With DFT-r2SCAN, we obtain for SnGe5Pb2 (Pmm2) (ε_[001] = -2.25%, uniaxial) a density of states within about 0.2 eV of the Fermi level of 0.111 states/eV per atom, an energy relative to the unstrained cell of 2.534 meV/atom and a uniaxial stress, positive in tension of -1.226 GPa.